Simulation summary

Q: What does HSE06+D3 give for C6H3I3 (No. 19) (at 3 GPa)?
A: The computed E_g is 3.76 eV.